Calculated properties

ωB97X-D3(BJ) gives the gas-phase protolysis RuHCl(CO)3 + H2 → RuH2(CO)3 + HCl a d(Ru–H) of the new bond in the first product of 1.54 Å, a Mayer bond order (MBO) of the newly formed Ru–H bond in the first product of 0.90, a net atomic charge of Ru in the first product by Hirshfeld partitioning of 0.21 e, a new H–Cl bond length in the second product of 1.28 Å and a Mayer bond order between the newly bonded H and Cl atoms in the second product of 0.99.